| Formula | Space group | System | Method | Remark | Result |
|---|---|---|---|---|---|
| YAlInN3 | #156 | - | PET-MAD-S 1.6 (machine-learned potential) | without LO-TO splitting | highest optical phonon frequency at Γ 664 cm⁻¹ |
| LiSbSe2 | - | isolated sheet, +2% in-plane biaxial strain | MACE-MPA-0+D3(BJ) (machine-learned potential) | - | energy relative to the unstrained structure 6.027 meV per atom; average in-plane stress σ2D (+ tensile, − compressive) 2.385 N/m |
| CsK2Co2F9 | P63/mmc | - | PBE+U | - | calculated band gap on the k-point mesh, which may exceed the true gap (0 if below 0.1 eV) 1.72 eV |
| NbMo3As4 | #6 | - | optB86b-vdW | - | density of states within about 0.2 eV of the Fermi energy 0.583 states/eV per atom |
| AgInPCl | P3m1 | - | DFT (PBE) | - | lattice parameter a 4.211 angstrom; c-axis lattice parameter 7.085 angstrom; mass per unit volume 4.412 g cm⁻³; mean nearest-neighbor separation 2.497 angstrom; shortest Cl nearest-neighbour distance 2.646 angstrom; distance from chlorine to the furthest atom in its first coordination sphere 2.774 angstrom |
| In2GaAl2N5 | #160 | ε_biax = +1.2% in the (0001) plane | DFT (PBEsol) | - | energy relative to the unstrained structure 3.706 meV per atom; average in-plane normal stress (+ tensile, − compressive) 4.023 GPa |
| sodium oxide | #224 | - | DFT (PBEsol) | - | calculated bandgap energy 0.6 eV |
| BAl2N3 | #71 | - | hybrid DFT (HSE06) | - | calculated minimum direct band gap 4.804 eV |